Calculated properties

ωB97M-V//ωB97X-D3(BJ) run on gaseous SeH(vinyl), name: hydrido(vinyl)selenium finished: Se 4p share of the orbital emptied by vertical ionization = 70 %, C 2p share of the orbital emptied by vertical ionization = 29 %, root-mean-square radius of the orbital emptied by vertical ionization = 1.8 Å
PBEsol + Boltzmann transport with a constant mean free path run on SrNi5P3 (Cmcm, #63), relaxed using the r2SCAN functional, a the shortest axis and b the longest (remark: the same calculation in r2SCAN missed its lab check) finished: apparent carrier density from the size of the mean Hall coefficient at 295 K = 14.0 ×10²² cm⁻³, Hall mobility at 295 K per nm of mean free path = 0.213 cm²/(V s)
r²SCAN+rVV10 run on SiH2Cl2 on OH/H-terminated Si(100)-(2×1), one of each per dimer, with the OH groups all on one side of the dimer row, molecular adsorption, coverage 0.85 nm⁻² finished: net Bader charge on the adsorbate = 0.00 e, vacuum level shift on adsorption = 0.30 eV
PBEsol run on CrB-type NbB (Cmcm) (remark: not checked against measurements) finished: ballistic conductance per area (across the (001) plane) = 0.588 ×10¹⁵ S/m², ballistic conductance per area (across the (100) plane) = 0.463 ×10¹⁵ S/m², ballistic conductance per area (across the (010) plane) = 0.575 ×10¹⁵ S/m², ballistic conductance per area (across the (110) plane) = 0.478 ×10¹⁵ S/m², ballistic conductance per area (across the (101) plane) = 0.514 ×10¹⁵ S/m², ballistic conductance per area (across the (011) plane) = 0.587 ×10¹⁵ S/m²